First-principles data

Si(111)-H (one H per top Si atom) with F substituted for H at 5.2 nm⁻², one impact of a neutral 50 eV Ar atom, θi = 0°, b = 1.28 Å from F at +1.6 Å and 1.25 Å from Si at −0.1 Å relative to the top, T_slab = 0 K
functional: r2SCAN molecular dynamics
remark: not checked against measurements; a longer run might end differently; one trajectory, not a mean
relaxed Ar depth below the highest host atom (negative above), for the Ar that stays: 3.0 Å
distance from the Ar that stays to the nearest Si atom (after relaxing): 2.95 Å
count of broken slab bonds among the remaining atoms after relaxation: 9
post-relaxation number of new bonds between the remaining slab atoms: 11